First-principles data

formula, symmetry, case, functional, result
Al5P2As3, R3m, -, GFN1-xTB (tight binding), lowest zone-center optical phonon frequency (negative if imaginary) 41.10 cm^-1
Na4MgAg, I422, -, WC, "near-Fermi-level density of states (DOS, window half-width ≈ 0.2 eV) 0.416 states/eV per atom"
MnFe3, P4/mmm, +1% biaxial strain in the (100) plane, PBEsol, cell length c 5.679 Å; ρ_calc 8.513 g/cm3; avg. NN distance rNN 2.413 Å; shortest Mn–neighbor distance in the first coordination shell 2.410 Å; distance from Mn to its farthest first-shell neighbor 2.410 Å; lattice strain Δd/d0 of the (100) planes -1.131 %
CrIn2O3, Pnma, -, PBE+U, lattice parameter a 9.318 Å; cell length b 3.163 Å; cell length c 11.48 Å
MoTiSe4, P-6m2, uniaxially strained by +1% along [0001], LDA, volume 20.3 Å³ per atom
BN, Fmm2, uniaxially strained by -1.2% along [100], LDA, effective mass of electrons 0.46 m_0
Co7Mo3Ti3, R3m, -, MACE-MPA-0 (machine-learned potential), bulk modulus B0 195 GPa
SnMnSe3, R3, -, PBEsol, computed Eg 0.00 eV